Simulation summary

Sn₂NiPd (P3̄m1), (101̄0) slab, 13.9 Å thick film by HSE12s (remark: doubtful: it includes the strain energy of another functional's geometry) → surface energy per unit area 1.05 J/m2
α-TeVO₄ (P2₁/c), (001) slab, 12.1 Å thick film by HSE06 → surface energy per unit area 0.43 J/m2
MgHgO2 (C2/c), (001) surface, 10.7 Å film by MACE-MPA-0 (machine-learned potential) → surface energy per unit area 0.28 J/m2
Fe₂Sc₃Mg (P4/mmm), (110) slab, 11.0 Å thick film by PBEsol → surface energy per unit area 1.61 J/m2
SrSiO₃ (Pna2₁), (010) slab, 5.6 Å thick film by rigid-ion Morse (force field) → surface energy per unit area 0.52 J/m2
SnHgAg₂S₃Te (Cm), (010) slab, 16.3 Å thick film by LDA (remark: doubtful: it includes the strain energy of another functional's geometry) → surface energy per unit area 0.42 J/m2
In₄Ni₂Mg (R3̄m), (112̄0) slab, 10.7 Å thick film by PET-OMat-S (machine-learned potential) → surface energy per unit area 0.75 J/m2
Fe5Pd7 (C2/m), (100) surface, 6.6 Å film by MEAM (force field) → surface energy per unit area 2.16 J/m2